We ran PET-OMat-S (machine-learned potential) on ZrPdAl2 [Cmcm, No. 63] and found that its V/N is 17.3 A^3/atom.